r2SCAN+rVV10 run on Fe7Co5Ni2 (P4/mmm), Al substituting for Co (site 2 of 3), 20% Al finished: electronic DOS in a window of about ±0.4 eV centered on the Fermi energy = 0.732 states/eV per atom, DOS spin polarization near E_F = -61.00 %, total magnetization of the cell = 29.17 μB, maximum atom-resolved spin moment = 3.208 μB
hybrid DFT (HSE06) run on PdAu12Ag3 (P4/mmm, no. 123), point defect Va_Au^0 (site 5 of 5), 32-atom cell, chemical potentials of the pure elements (remark: doubtful: it includes the strain energy of another functional's geometry) finished: defect formation enthalpy ΔH_f = 0.6 eV
PBEsol+D3(BJ) run on BaHgAsF(100) slab (P4/nmm, no. 129), film 8.9 angstroms in thickness finished: surface energy per unit area = 1.1 J/m^2
hybrid DFT (HSE06) run on CsGaSe2 (C2/c), As substituting for Se, 1 in 16 finished: substitution energy E_sub = 2.1 eV